Computed values

HSE03 run on Ag2CdP2S6 [C2/c, monoclinic], two-dimensional (2D) nanosheet, 2-layer finished: ionization potential = 6.65 eV
HSE06 run on CaCu4Zn4 [I4/m, tetragonal], (101) slab, 7.6 Å thick film finished: theoretical band gap Eg = 0.00 eV
TASK run on YInSn [P3m1], (11-20) surface, 11.4 Å film finished: vacuum work function = 3.72 eV
HSE06 run on Ag6Cu [R-3, rhombohedral], (11-20) slab, 11.2 Å thick film finished: vacuum work function = 4.05 eV
r²SCAN run on MgTiCu4In2 [P4/mmm, tetragonal] finished: unit cell dimension a = 4.417 Å, lattice parameter c = 6.257 Å
HSE06 run on In6AsSb5 [C2, monoclinic], neutral Sb vacancy defect (site 3 of 5), 36 atoms per supercell, pure elements as reference (remark: doubtful: it includes the strain energy of another functional's geometry) finished: E_form = 2.63 eV
r²SCAN+rVV10 run on Hf3NiGe2 [Pnma, orthorhombic] finished: heat of formation = -0.73 eV per atom
HSE12s run on Ni3CuAl2 [Cmmm, orthorhombic] finished: theoretical band gap Eg = 0.00 eV
r²SCAN run on Mg3ZnO4 [Imm2], Hg substituting for Zn, 1 in 8 finished: unit cell dimension a = 3.494 Å, lattice parameter b = 8.530 Å, lattice parameter c = 6.037 Å, ⟨dNN⟩ (dopant site, 5-fold coordination) = 2.259 Å, change in average atomic volume = 1.616 %
mBEEF run on HfTaW2Si2 [Fmm2, orthorhombic], neutral Hf vacancy defect, 36 atoms per supercell, pure elements as reference (remark: doubtful: it includes the strain energy of another functional's geometry) finished: E_form = 2.71 eV
vdW-DF run on Ir2Cu3Al3 [P3m1, trigonal] finished: density of electronic states g(E) within roughly 0.4 eV on either side of the Fermi level = 0.366 states/eV per atom
optB88-vdW run on LaPd4P2 [P42/mnm, tetragonal], neutral N interstitial defect, 28 atoms per supercell, pure elements as reference (remark: doubtful: it includes the strain energy of another functional's geometry) finished: E_form = 0.33 eV
r²SCAN+D3(BJ)+SOC run on LaRuGe3 [I4mm, tetragonal], neutral La vacancy defect, supercell size: 25 atoms finished: density of electronic states g(E) within roughly 0.4 eV on either side of the Fermi level = 0.465 states/eV per atom
HISS run on RhPt3Zn4 [P4/mmm] finished: density of electronic states g(E) within roughly 0.4 eV on either side of the Fermi level = 0.141 states/eV per atom
HSE06 run on wolframite-type scandium orthotantalate, As-on-O substitution (next to 2 Sc and 1 Ta), site fraction 1/16 finished: theoretical widest DOS gap near the Fermi level EF = 1.720 eV, theoretical electronic gap between occupied and empty levels = 1.720 eV, total spin magnetic moment of the cell = 1 μB, largest atomic spin magnetic moment = 0.417 μB
HSE06 run on CaZr2Pd9 [P4/mmm] finished: density of electronic states g(E) within roughly 0.4 eV on either side of the Fermi level = 0.218 states/eV per atom
r²SCAN+D3(BJ)-ATM run on Nb2Ti3C5 [C2/m], (100) surface, 8.9 Å film finished: surface energy γ = 4.15 J/m²
r²SCAN run on MnOF2 [P21/c, monoclinic], (010) slab, 12.3 Å thick film finished: largest atomic spin magnetic moment = 4.031 μB
PET-MAD-S 1.6 (machine-learned potential) run on Hf2Zr4GaSb2 [Amm2, orthorhombic] finished: shear modulus (VRH average) = 50.04 GPa, Hill Young's modulus EH = 129.7 GPa, frequency of the highest optical mode at Γ in the computed cell = 256.0 cm^-1, mixing energy relative to Hf6GaSb2 and Zr6GaSb2 in the P-62m structure = -31.27 meV/atom, Poisson's ratio (Hill) = 0.296, longitudinal sound velocity vl (polycrystalline) = 4.449 km s⁻¹
r²SCAN+SOC run on LaScP [I4/mmm, tetragonal], Lu-on-Sc substitution, site fraction 1/10 finished: density of electronic states g(E) within roughly 0.4 eV on either side of the Fermi level = 1.101 states/eV per atom
HSE06 run on Ba2ZnSn [Fm-3m, cubic], (110) slab, 11.6 Å thick film (remark: doubtful: the gap is so narrow that the bands may be crossed or inverted) finished: theoretical band gap Eg = 0.11 eV
PBEsol run on CaAg2Se2 [P-3m1, trigonal], (11-20) slab, 4.3 Å thick film finished: ionization potential = 4.87 eV
PBEsol run on In2Al5As7 [Cm, monoclinic], neutral As antisite on the In site (site 2 of 2), supercell size: 42 atoms finished: theoretical widest DOS gap near the Fermi level EF = 0.658 eV, theoretical electronic gap between occupied and empty levels = 0.658 eV
BEEF-vdW run on Au3Ag2In2 [C2/m, monoclinic], (100) slab, 11.8 Å thick film finished: vacuum work function = 4.48 eV